First-principles data

B2 nickel monoaluminide [Pm3̄m] / DFT (r2SCAN) / mass density 6.06 g cm⁻³ / decomposition energy ΔE_d (compound minus competing phases) -57 meV/atom / energy of cohesion 4.80 eV per atom / density of states at the Fermi energy 0.39 per eV per atom; vs lab value: density = 5.86 g/cm³
NbN [P-62m] / DFT (r2SCAN) / mass density 7.75 g cm⁻³ / decomposition energy ΔE_d (compound minus competing phases) -103 meV/atom / energy of cohesion 6.95 eV per atom / density of states at the Fermi energy 0.12 per eV per atom; vs lab value: NbN (B1 (NaCl), Fm-3m): density = 8.43 g/cm³; NbN (phase not stated): cohesive energy = 7.51 eV per atom
calcium copper oxide CaCu₂O₄ [I4₁/a] / DFT (PBEsol) / mass density 5.06 g cm⁻³ / decomposition energy ΔE_d (compound minus competing phases) -70 meV/atom
Ti₃CN [R3m] / r2SCAN+rVV10 / mass density 4.90 g cm⁻³ / decomposition energy ΔE_d (compound minus competing phases) 55 meV/atom / energy of cohesion 6.76 eV per atom / density of states at the Fermi energy 0.45 per eV per atom
B₁₃CN [P2₁/m] / r2SCAN+rVV10 / mass density 2.54 g cm⁻³ / energy of cohesion 6.55 eV per atom
Li4TeO5 [I4/m] / DFT (r2SCAN) / mass density 4.25 g cm⁻³ / decomposition energy ΔE_d (compound minus competing phases) 23 meV/atom / energy of cohesion 4.16 eV per atom
NaY₁₃Mg₄Zr₂Re₂Rh₁₈ [P4/mmm] / DFT (r2SCAN) / mass density 8.19 g cm⁻³ / decomposition energy ΔE_d (compound minus competing phases) 163 meV/atom / energy of cohesion 5.26 eV per atom / density of states at the Fermi energy 0.41 per eV per atom